First-principles data

TiNbRu4Al2 in R-3m was studied in PET-MAD-S 1.6 (machine-learned potential), where its formation energy per atom equals -0.8 eV atom⁻¹.